When the reaction CN* → C* + N* on Ru(0001) is calculated with harmonic transition-state theory on RPBE//rev-vdW-DF2 (remark: the barrier may be too low, as DFT didn't follow the whole path), the 200 °C forward rate constant, log10(k/s⁻¹) is -2.3, the 300 °C forward rate constant, log10(k/s⁻¹) is 0.3, the 400 °C forward rate constant, log10(k/s⁻¹) is 2.2 and the log10 of the backward rate constant in site⁻¹ s⁻¹ at 300 °C and unit coverages is -5.8.

We ran harmonic transition-state theory on optB88-vdW//rev-vdW-DF2 on the reaction Mo(CH2CHCH2)Cp(CO)2* → Mo(cyclo[CCHCHCHCH])(CH2CHCH2)(CO)2* + H* on Mo(110) precovered with 1.7 CH2CHCH2 per nm² (1.75 nm² cell) (remark: the same calculation in rev-vdW-DF2 missed its lab check on clean surfaces' barriers; an adsorbed state may be short-lived; may be too fast, as any rise to the separated fragments isn't counted) and found that its 200 °C forward rate constant, log10(k/s⁻¹) is 1.4, its 300 °C forward rate constant, log10(k/s⁻¹) is 3.3 and its 400 °C forward rate constant, log10(k/s⁻¹) is 4.7.

When the reaction CH₃C(O)O* + O* → CH₂C(O)O* + OH* on the Ir(111) surface is calculated with harmonic transition-state theory on RPBE//rev-vdW-DF2, the log10 of the forward rate constant in s⁻¹ at 200 °C, per site at unit coverages is -7.9, the log10 of the forward rate constant in s⁻¹ at 300 °C, per site at unit coverages is -4.4, the log10 of the forward rate constant in s⁻¹ at 400 °C, per site at unit coverages is -1.9 and the log10 of the backward rate constant in site⁻¹ s⁻¹ at 300 °C and unit coverages is 5.3.

We ran harmonic transition-state theory on optB88-vdW//rev-vdW-DF2 on the elementary step CHCHC* → CHC* + CH* on Rh(111) at an O precoverage of 7.9 nm⁻² (lateral cell area: 1.01 nm²) (remark: the same calculation in rev-vdW-DF2 missed its lab check on clean surfaces' barriers; the layer rearranges into a higher form than its reference, and a lower one may exist; the search may have missed a lower arrangement of the layer) and found that its 200 °C forward rate constant, log10(k/s⁻¹) is -1.9, its 300 °C forward rate constant, log10(k/s⁻¹) is 0.8, its 400 °C forward rate constant, log10(k/s⁻¹) is 2.7 and its log10 of the backward rate constant in site⁻¹ s⁻¹ at 300 °C and unit coverages is 3.9.

When the reaction Co(CO)(NO)* → Co(CO)* + NO* on Co(0001) is calculated with harmonic transition-state theory on RPBE//rev-vdW-DF2 (remark: a ligand is bound by another atom than usual), the 200 °C forward rate constant, log10(k/s⁻¹) is 11.1, the 300 °C forward rate constant, log10(k/s⁻¹) is 11.5 and the 400 °C forward rate constant, log10(k/s⁻¹) is 11.8.